First-principles data

DD-PBE0 on HSE06 geometries predicts that the Mg–Li complex (Mg_Al–Li_Al) in AlN (charge 0, spin 3/2, about Cs symmetry, nucleus: N with 3 Al at 1.86 to 1.87 Å and 1 Li at 2.03 Å, 3.08 Å from the atom with the most spin) has an a_iso(¹⁴N) of 5.60 MHz, a ¹⁴N dipolar HFCC A_dip (A∥ = A_iso + 2A_dip) of 2.50 MHz, a ¹⁴N nuclear quadrupole coupling constant of 0.81 MHz and a spin density integrated over the atom's Voronoi cell of 0.198 electrons.

r2SCAN on HSE06 geometries predicts that the O–O complex (O_N–O_N) in h-BN (space group P63/mmc, #194) (at the measured lattice, charge +1, spin 1/2, about Cs symmetry, nucleus: N with 3 B at 1.45 Å, 3.88 Å from the atom with the most spin, mean of 2 alike) (remark: in a test radical the isotropic part was over 25% off the all-electron value) has an a_iso(¹⁴N) of 0.84 MHz and a ¹⁴N dipolar HFCC A_dip (A∥ = A_iso + 2A_dip) of 0.20 MHz.

PBEsol on HSE06 geometries predicts that Ca on Ga's site in wurtzite GaN (space group P63mc) (charge 0, spin 1/2, about Cs symmetry, nucleus: N with 3 Ga at 1.96 to 1.98 Å and 1 Ca at 2.26 Å, with the most spin) has an a_iso(¹⁴N) of 12.5 MHz, a ¹⁴N dipolar HFCC A_dip (A∥ = A_iso + 2A_dip) of 18.0 MHz, a ¹⁴N nuclear quadrupole coupling constant of 0.41 MHz and a spin density integrated over the atom's Voronoi cell of 0.391 electrons.